| Compound | Symmetry | System | Functional | Remark | Energy of formation [eV] |
|---|---|---|---|---|---|
| Lu2Te3 | R-3 | neutral Cu interstitial, 30-atom cell, Te-rich | HSE06 | doubtful: it includes the strain energy of another functional's geometry | 1.14 |
| OsV | Pm-3m | neutral vanadium vacancy, 32-atom supercell, Os-rich conditions | r2SCAN | - | 0.75 |
| As<sub>2</sub>Au<sub>3</sub>K<sub>3</sub> | R-3m | neutral Au on the As site, 32 atoms per supercell, pure elements as reference | PBEsol | - | 1.72 |
| Ge<sub>5</sub>Si<sub>7</sub> | Pm | neutral Si vacancy (site 6 of 7), 24-atom supercell, Si-rich conditions | LDA | doubtful: it includes the strain energy of another functional's geometry | 2.78 |